Calculated properties

We ran r2SCAN meta-GGA on an O atom (bonded to 3 Ga; 2.23 Å from the defect) at an O vacancy with one H 2.3 Å away (charge -1; as H on metal; the missing O was bonded to 3 Ga; the metals nearest to the vacant site are Ga at 1.0 Å, Ga at 1.7 Å, Ga at 3.0 Å, Ga at 3.5 Å and Ga at 3.6 Å) in amorphous Ga2O3 (remark: such values missed their lab check; a learned potential made the glass; metals trap two of the electrons; includes a lasting rearrangement of the glass; the sign means little, as η is near 1) and found that its ¹⁷O quadrupole coupling constant (C_Q) is 3.84 MHz and its electric field gradient asymmetry parameter is 1.
We ran r2SCAN meta-GGA on substitutional Se on the P site at the P-core 30° Shockley partial in In1 P1 [F$\bar{4}$3m, no. 216] (Burgers vector 1/6⟨112⟩, line along ⟨110⟩, glide plane (111), core structure: glide set, with its core atoms paired along the line, one defect per 16.7 Å of line) (remark: this method missed its lab check in Si; only the best place tried, as it's hardly bound or is repelled; includes the potential of a charged line, which depends on the cell) and found that its E$_b$ to the dislocation (q = +1, E$_b$ > 0 attractive) is -0.03 eV.
When a shorted capacitor of wurtzite Al0.67Sc0.33N (0001) between Ti-ended TiN(111) electrodes (8 cation planes thick, ordered alloy with zigzag chains of the rarer cation, rock-salt TiN strained to fit the film, single domain, with Al in place of the metal of the electrode's first plane at its top interface, polarized toward the top interface) is calculated with r2SCAN+rVV10 (remark: not checked against measurements), the mean out-of-plane polar cation–anion off-centring in the bulk material is 0.50 Å.
When a hafnium dopant on a silicon site next to a nitrogen dopant on an oxygen site in quartz (SiO$_2$) [P3$_2$21, no. 154] (charge +1, spin 1, about C1 symmetry, nucleus: O with 1 Si at 1.61 Å and 1 Hf at 1.88 Å, 2.86 Å from the atom with the most spin) is calculated with r2SCAN on HSE06 geometries, the quadrupolar coupling constant χ of oxygen-17 is -2.40 MHz and the local spin population from Voronoi analysis is 0.020 electrons.
When an N atom (bonded to 3 Si at 1.72 to 1.77 Å; 3.3 Å from the defect's centre; 4.0 Å into the amorphous Si4O5N2 from the interface) at an N dangling bond (backed by two Si) with S in place of the N (charge 0; 4.0 Å into the amorphous Si4O5N2 from the interface) in a stack of Si(001) with an overlayer of Si$_4$O$_5$N$_2$ is calculated with r2SCAN ΔSCF on HSE06 geometries (remark: atoms' shifts narrowly missed their lab check; one small model of the interface), the N 1s binding energy shift with respect to the same atom without the defect is 0.13 eV.
When the reaction Al(N(CH$_3$)$_2$)I* → AlI* + N(CH$_3$)$_2$* on Al-terminated D023-ZrAl$_3$(110) is calculated with RPBE//rev-vdW-DF2, the forward barrier E$_a$,fwd, referenced to the adsorbed reactant is 0.80 eV.
When a Zn atom (bonded to 5 O; 3.81 Å from the defect) at an O vacancy with one H 2.2 Å away (charge -1; as H on metal; the missing O was bonded to 4 Zn; the metals nearest to the vacant site are Zn at 1.6 Å, Zn at 1.6 Å, Zn at 1.9 Å, Zn at 2.3 Å and Zn at 3.4 Å) in amorphous indium-zinc oxide (1:5 In:Zn) is calculated with HSE06 on r2SCAN geometries (remark: such values missed their lab check; a learned potential made the glass; it may ionize in a larger cell; metals trap two of the electrons, and in HSE06 such forms are almost never as stable as charge +1; the sign means little, as η is near 1), the electric quadrupole interaction constant C_Q(⁶⁷Zn) is -8.1 MHz.
We ran r2SCAN molecular dynamics on the recoil ejection of AlBr2 from the surface of (110) surface of aluminum, initially bare, with 8.9 bromine atoms added per square nanometer (single-trajectory MD, 2.983 eV recoil of the whole AlBr$_2$ group along the outward surface normal, 2 Al-Br bonds to the surface, Al 1.16 Å below the highest atom, 0.90 nm² cell, 0 K, departing fragment including ligands taken along by the kicked atoms and excluding any that broke off) and found that its peak retarding force on the leaving fragment is 2.33 eV/Å and its rise of the departing fragment at the maximum attractive force is 1.13 Å.
We ran ωB97M-V/C-PCM//B3LYP-D4 on aqueous Si–O cleavage of Si(OH)$_3$-OH by the HF/H$_3$O⁺ pair (microsolvated by 3 additional H2O, c(preassociated etchant) = 1 mol/L, associative path) (remark: this method missed its lab check) and found that its G(product complex) − G(separated reactants) at 25 °C is -12.6 kJ mol⁻¹.
We ran HSE06-D3(BJ)//r2SCAN+rVV10 on the reaction Sc(HCOO)3* → Sc vacancy + Sc(HCOO)3(g) at a top Sc atom (originally bonded to 6 F) on ScF3(100) at its sixfold site (1.62 nm² cell) (remark: not checked against measurements; a state may be metastable; includes a rearrangement of the surface; the vacancy's form may be peculiar to r2SCAN+rVV10) and found that its energy required for desorption of the etch product is 5.39 eV.
When thermal ALD of MoSi2 on Si-terminated hexagonal MoSi2(10-11) from MoH2Cp2, then SiH3N(CH3)2 (doses: 10 Pa for 2 s then 100 Pa for 10 s, with 5 s purges) is calculated with a mean-field microkinetic model on r2SCAN+rVV10//rev-vdW-DF2 (worse than guessing on published processes) (remark: this model missed its lab check; growth from the precursor alone may be false; the model has no sink for the precursor's carbon, so any that stays limits growth; saturation is unsure, as dense layers rebuild the surface; no growth of MoSi2, with solid C favoured; that may be false, as this functional puts deposition too far uphill), the net GPC (Mo, 200 °C) is 0.00 atoms/nm² and the net GPC (Si, 200 °C) is 0.00 atoms/nm².
When the reaction Si-F + H2S → Si-SH + HF of one molecule with one Si-F bond in fluorosilicate glass (SiOF) with 7% F (modelled as Si36F8O68) (at one 1.58 Å bond picked as typical, with the attacked Si bonded to F at 1.58, O at 1.61, O at 1.61 and O at 1.61 Å, and the leaving F to 1 Si) is calculated with transition-state theory on r2SCAN+rVV10 (remark: not checked against measurements; the glass is a bond-switching model; may be several orders of magnitude too high; no tunnelling or back reaction), the log10 of the reaction rate constant k in s⁻¹ at 25 °C, starting from the molecular precursor state beside the bond is -3.1 and the common logarithm of the rate per bond in s⁻¹ at sorption equilibrium with 1 bar of gas at 25 °C is -25.2.
We ran DFT (PBEsol) on F interstitial at the asymmetric Σ75 (3 $\bar{4}$ 0)/(2 $\bar{1}$1 10) grain boundary in bcc Mo (52.2°) (rank 92 among 129 sites, lowest MLIP energy first, solute density 0.67 nm⁻²) (remark: not checked against measurements) and found that its energy change on moving the solute from its most stable site in bulk Mo to this site (negative if bound) is -0.75 eV.
We ran r2SCAN meta-GGA on manganese interstitial migration in Si1 Ti1 [Pnma, no. 62] (b < c < a) and found that its Q$_B$(Mn, TS) from Bader charge analysis is -0.61 e, its μ(Mn) at the transition state is 1.03 Bohr magnetons, its relaxation volume at the saddle point is 16.6 Å3, its nearest manganese-titanium distance at the transition state is 1.88 Å and its nearest manganese-silicon distance at the transition state is 2.17 Å.
When a molybdenum dopant on a silicon site in C1 N4 Si2 [Aea2, no. 41] is calculated with G0W0 from r2SCAN + r2SCAN relaxation energies (remark: less sure for a partly filled d or f shell; the host's gap may be too narrow; not converged with the cell's size; not checked against measurements), the double donor level (2+/+) above E$_v$ is 1.32 eV.
When a surface O atom (bonded to H and 2 Al; donating an H bond to O; 1.3 Å below the adsorbate-free surface's top heavy atom) beside reacted acetylacetone (enol) (split into C5H7O2 (on Al) and H (on O)) on bare amorphous Al2O3 (coverage 0.90 per nm²) is calculated with HSE06 ΔSCF on r2SCAN+rVV10 geometries (remark: one small patch, and a learned potential made the glass; other products may be lower), the O 1s BE (vs. E$_{vac}$ of the adsorbate-free surface, one-point calibration to experiment) is 538.67 eV and the O 1s chemical shift referenced to the substrate's own O 1s line is 1.84 eV.
When a polar tetragonal (P4mm) PbZr$_{0.5}$Ti$_{0.5}$O$_3$(001) slab between the (001) faces of two short-circuited iridium electrodes (17 cation planes, (Zr,Ti)O$_2$-terminated ordered alloy, face-centred cubic Ir strained to fit the film, abrupt monodomain) is calculated with r2SCAN+rVV10 (remark: not checked against measurements; carriers spilled into the film in r2SCAN+rVV10, so barriers and fields reflect a pinned band edge, not the interface), the normal component of the electric field within the film (negative if directed against the polarisation) is -3.7 MV/cm.
We ran r2SCAN meta-GGA on C on O's site next to Mg on Hf's site in HfO2 [Pca21] (charge +2, at a 3-fold site of O, C1 symmetry, local vibrational mode: the 3rd highest of 3) (remark: may lie within the host's longitudinal optical band) and found that its squared amplitude of the normalised mass-weighted eigenvector on one O atom at a distance of 1.30 Å from the defect C is 0.42, its squared amplitude of the normalised mass-weighted eigenvector on one O atom at a distance of 1.32 Å from the defect C is 0.39 and its fraction of the mode's kinetic energy localized on the defect's C atom is 0.15.
When the reaction SiH3CH3* → CH3* + SiH3* on Si-terminated MnP-type RhSi(011) (axes b < a < c) precovered with 4.4 CH2CHCH2 per nm² (in-plane cell area 1.58 nm²) is calculated with r2SCAN+rVV10//rev-vdW-DF2 (remark: not checked against measurements; the layer rearranges into a higher form than its reference, and a lower one may exist), the Δ$_r$E for separately adsorbed species is -0.44 eV.
We ran HSE06 on r2SCAN geometries on a Zn atom (with a share of the trapped electrons; neighbours O at 1.95, 2.01 and 2.05 Å; nearest metal In at 2.56 Å; 4.64 Å from the defect) at interstitial H (charge -1; as a hydroxyl; nearest metals Zn at 2.5 Å, Zn at 2.7 Å, In at 2.8 Å, Zn at 2.8 Å and In at 3.1 Å) in amorphous indium-zinc oxide (1:2 In:Zn) (remark: such values missed their lab check; a learned potential made the glass; it may ionize in a larger cell; metals trap two of the electrons, and in HSE06 such forms are almost never as stable as charge +1; includes a lasting rearrangement of the glass) and found that its electric quadrupole interaction constant C_Q(⁶⁷Zn) is -21.0 MHz and its electric field gradient asymmetry parameter is 0.46.
When the etch reaction MgF2(s) + 2 H2O(g) → Mg(OH)2(g) + 2 HF(g) of MgF$_2$(s) [P42/mnm] is calculated with r2SCAN+rVV10, the net reaction energy per atom removed is 5.72 eV.
We ran r2SCAN with HSE06 band edges on a platinum dopant on a tungsten site in O3 W1 [P2$_1$/c, no. 14] (remark: such peaks were too low in GaN) and found that its E$_{em}$ (radiative h⁺ capture, initial charge -2) is 0.89 eV.
When the recoil ejection of F from the surface of m-ZrO$_2$($\bar{1}$11) (bare, then O exchanged for 2 F, 0.8/nm²) (outward normal impulse on the fluorine atom, bound to the surface via 2 zirconium neighbors and recessed 0.18 Å from the highest atom, 1.33 nm² simulation cell at 0 K) is calculated with r2SCAN molecular dynamics (remark: not checked against measurements; the fragment may still share charge with the slab where its flight was stopped), the estimated final outward KE of ejected F following a recoil of 8.194 eV is 0.04 eV.
When bond scission in SiI$_2$CH$_2$CHCH$_2$* to give CH$_2$CHCH$_2$* and SiI$_2$* on NiSi(010) with a mixed Ni–Si termination (axis convention b < a < c) is calculated with RPBE//rev-vdW-DF2 (remark: further bonds break past the saddle), the forward barrier E$_a$,fwd, referenced to the adsorbed reactant is 1.49 eV.
We ran r2SCAN meta-GGA on an additional cobalt atom in the amorphous Al$_2$SiO$_5$ matrix (total cell charge +3, mean over cells of the lowest-energy site) (remark: this method missed its lab check; a learned potential made the glass; charge or spin leaves the guest in some cells) and found that its separation of the cobalt atom from its closest neighbor is 1.85 Å.
When a Zn atom (bonded to 4 O; 3.39 Å from the defect) at an O vacancy (charge +2; the missing O was bonded to 1 In and 2 Zn; nearest metals Zn at 2.0 Å, In at 2.1 Å, Zn at 2.4 Å, Zn at 3.4 Å and Zn at 3.4 Å) in amorphous indium-zinc oxide (1:1 In:Zn) is calculated with HSE06 on r2SCAN geometries (remark: such values missed their lab check; a learned potential made the glass; includes a lasting rearrangement of the glass), the electric quadrupole interaction constant C_Q(⁶⁷Zn) is 33.0 MHz.
We ran B3LYP-D4/C-PCM on the second transition state in the aqueous cleavage of the Si-O bond of Si(OH)2F-OSiH3 (a cluster model of SiO2) by HF2⁻ (6 further explicit waters, etchant at 1 mol/L, associative path; at this point: H transfer) and found that its interatomic distance r(Si-O) for the bond to the departing group is 1.851 Å and its magnitude of the unstable-mode frequency is 80 cm-1.
When ruthenium diffusion along the Σ5 (310)[001] symmetric tilt grain boundary in fcc copper is calculated with r2SCAN meta-GGA (remark: this method missed its lab check), the segregation energy from the energetically most favorable site in bulk copper (negative if exothermic) is -0.28 eV.
When the etch step (*NH)(*O)SiF2 + HF(g) → (*O)SiF3···*NH2 (HF adding across the Si-N back bond; once the site has reacted with 1 HF) on a-Si$_2$N$_2$O slab carrying 1.7 NH$_2$, 3.4 OH and 3.4 NH per nm² of surface (reaction at the Si initially bound to F, F, O and N at 1.58, 1.60, 1.62 and 1.68 Å, respectively, 1.18 nm² slab cell) is calculated with transition-state theory on RPBE//r2SCAN+rVV10 (remark: r2SCAN+rVV10 missed its lab check on barriers; a higher saddle may lie on the way; its edge-sharing tetrahedra may be unusually reactive; one patch of a glass that a learned potential made; one site of one small amorphous model; the surface is metastable, as it has a lower form), the log base 10 of the per-second reaction rate constant of the adsorbed species at 25 °C is -12.8, the log base 10 of the per-second reaction rate constant of the adsorbed species at 250 °C is -2.1 and the log base 10 of the per-second reaction rate constant of the adsorbed species at 600 °C is 3.7.
When Li on Mg's site next to N on O's site in MgO [Fm-3m] (charge 0, spin 1, about C2v symmetry, nucleus: O with 6 Mg at 2.09 to 2.13 Å, 2.96 Å from the atom with the most spin, mean of 4 alike) is calculated with r2SCAN on HSE06 geometries, the local spin population from Voronoi analysis is 0.033 electrons.
We ran r2SCAN+rVV10 on polar o-Hf$_{0.5}$Zr$_{0.5}$O$_2$ with 3.12% of the cations replaced by Be and 1.56% of the O sites left vacant as compensation (ε = 0% (biaxial), (111) film, Zr$_{16}$Hf$_{15}$BeO$_{63}$ SQS supercell, uniform P reversal, spacer and polar layers trading places) (remark: not checked against measurements) and found that its polarisation switching barrier is 51.1 meV per formula unit, its relative energy of the reversed state (initial state = 0, dopants not redistributed) is 4.5 meV per formula unit, its spontaneous polarization P$_s$ (half the switched charge along c) is 47.4 μC/cm2 and its spontaneous polarization along the film normal is 27.6 μC/cm2.
When gallium on the arsenic site next to an oxygen dopant on an arsenic site in cubic GaAs (ground-state configuration in each charge state) is calculated with DD-r2SCAN (remark: the spin is unsure), the donor level (+/0) above E$_v$ is 0.24 eV, the ∂(ε(+1/0) − E$_{VBM}$)/∂P is -6 meV/GPa and the pressure coefficient of the (+1/0) transition level relative to the conduction band, as depth below the CBM is 119 meV/GPa.